Calculated properties

LiAlTi2O6 in No. 25, at the lattice parameters of LiAlZr2O6
functional: LAK
remark: doubtful: the cells may differ in a second way, such as a distortion that only some of them made, so their differences needn't come from the stated change
average electron effective mass: 2.25 m₀

HfTiO4 in No. 125
functional: GLLB-SC
remark: doubtful
average electron effective mass: 1.80 m₀

PF4Cl in No. 129
functional: DFT-LDA
average electron effective mass: 0.65 m₀

anatase TiO2 in No. 141, (100) biaxial strain, ε = -0.8%
functional: mBJ
average electron effective mass: 0.84 m₀
measured: unstrained TiO2 (anatase, I41/amd): electron mass 1 m_e (single crystal)

BaPbSn2O6 in Amm2, +0.5% biaxial strain in the (001) plane
functional: r2SCAN meta-GGA
average electron effective mass: 0.25 m₀

Li4SrSe2Br2 in No. 123
functional: DFT (PBE)
average electron effective mass: 0.66 m₀

Ge3SiO8 in Immm, -1.2% uniaxial strain along [100]
functional: DFT (PBE)
average electron effective mass: 0.28 m₀

CdPO3 in No. 146, uniaxial strain ∥ [0001]: +2.4%
functional: DFT-LDA
remark: doubtful
average electron effective mass: 0.96 m₀

Cu2AlGaO4 in No. 164
functional: DFT (PBE)
average electron effective mass: 0.53 m₀

Sr2HfZrO6 in No. 83, at the lattice parameters of Sr2HfTiO6
functional: PBE+U
average electron effective mass: 0.48 m₀

SiGe3N4O2 in No. 1, +1.6% axial strain along [010] at fixed cross-section
functional: DFT (PBE)
average electron effective mass: 0.36 m₀

HfCl4 in No. 13, uniaxial strain ∥ [001]: -2%
functional: optB88-vdW
average electron effective mass: 2.49 m₀